Calculated properties

Q: What does r2SCAN give for the Y-Rh-Sn compound YRh<sub>3</sub>Sn<sub>2</sub> (space group No. 191)?
A: The imaginary part of the interband dielectric function at 0.5 eV is 34, the imaginary part of the interband dielectric function at 0.75 eV is 35, the imaginary part of the interband dielectric function at 1 eV is 38, the imaginary part of the interband dielectric function at 1.25 eV is 25, the imaginary part of the interband dielectric function at 1.5 eV is 22 and the imaginary part of the interband dielectric function at 2 eV is 11.

Task: estimate the r2SCAN result for PdPt2Au (space group R-3m).
Answer: imaginary part of the interband dielectric function at 0.5 eV 127, imaginary part of the interband dielectric function at 0.75 eV 66, imaginary part of the interband dielectric function at 1 eV 38, imaginary part of the interband dielectric function at 1.25 eV 29, imaginary part of the interband dielectric function at 1.5 eV 25 and imaginary part of the interband dielectric function at 2 eV 18

Q: What does r2SCAN give for MoNiSi (molybdenum nickel silicide) (space group No. 11)?
A: The imaginary part of the interband dielectric function at 3 eV is 15 and the imaginary part of the interband dielectric function at 5 eV is 11.

Task: estimate the r2SCAN result for Co2MnGe (space group P4/mmm).
Answer: imaginary part of the interband dielectric function at 3 eV 21 and imaginary part of the interband dielectric function at 5 eV 10

Task: estimate the r2SCAN result for Ba<sub>2</sub>AgAu<sub>3</sub>As<sub>4</sub> (barium silver gold arsenide) (space group No. 115).
Answer: imaginary part of the interband dielectric function at 3 eV 11 and imaginary part of the interband dielectric function at 5 eV 7.0

Task: estimate the r2SCAN result for CaPdCd (space group Pnma).
Answer: imaginary part of the interband dielectric function at 0.5 eV 70, imaginary part of the interband dielectric function at 0.75 eV 52, imaginary part of the interband dielectric function at 1 eV 28, imaginary part of the interband dielectric function at 1.25 eV 18, imaginary part of the interband dielectric function at 1.5 eV 17 and imaginary part of the interband dielectric function at 2 eV 13

Q: What does r2SCAN give for the Ni-Zn-Sn compound Ni<sub>2</sub>Zn<sub>3</sub>Sn<sub>2</sub> (space group No. 194)?
A: The imaginary part of the interband dielectric function at 3 eV is 14 and the imaginary part of the interband dielectric function at 5 eV is 8.1.

Q: What does r2SCAN give for the Au-Zn-Al compound Au<sub>12</sub>Zn<sub>3</sub>Al (space group No. 123)?
A: The imaginary part of the interband dielectric function at 0.5 eV is 53, the imaginary part of the interband dielectric function at 0.75 eV is 26, the imaginary part of the interband dielectric function at 1 eV is 13, the imaginary part of the interband dielectric function at 1.25 eV is 7.2, the imaginary part of the interband dielectric function at 1.5 eV is 4.7 and the imaginary part of the interband dielectric function at 2 eV is 6.6.